DFT results

Q: What does DFT-r2SCAN give for B replacing C at the coherent twin interface with (111) twin plane in C (Fd-3m, no. 227) (net charge -1 e)?
A: The Bader charge of B (on the site nearest the fault plane) is 1.99 e, the distance from B to its nearest atom (on the site nearest the fault plane) is 1.58 Å, the Bader charge of B (far from the fault) is 2.00 e and the distance from B to its nearest atom (far from the fault) is 1.579 Å.

Task: estimate the DFT-r2SCAN result for v_N in c-BN (net charge +1 e) (remark: the vacancy's electrons may be shared out unevenly).
Answer: Bader charge of B (mean over 4 atoms 1.7 Å from the defect's centre) 1.88 e and Bader charge of N (mean over 12 atoms 2.5 Å from the defect's centre) -2.21 e

Q: What does DFT-r2SCAN give for B diffusing interstitially in AlTi (P4/mmm, no. 123) (at the highest-energy saddle point for 3D diffusion, B coordinated by 3 Al and 3 Ti) (remark: run without spin, though r2SCAN would give the crystal moments)?
A: The Bader charge of B is -2.47 e and the Bader volume of B is 17.3 Å³.

Q: What does r²SCAN (VASP) give for B on Si's site at the intrinsic stacking fault on (111) in SiC (F-43m) (charge -1)?
A: The Bader charge of B (on the site nearest the fault plane) is 1.8 e, the shortest B-C distance (on the site nearest the fault plane) is 1.768 Å, the displacement of B off its site (on the site nearest the fault plane) is 0.01 Å, the Bader charge of B (far from the fault) is 1.8 e, the shortest B-C distance (far from the fault) is 1.768 Å and the displacement of B off its site (far from the fault) is 0.00 Å.